Task: estimate the SG4 result for RuNbLiSi in F-43m.
Answer: bulk modulus B_0 195 GPa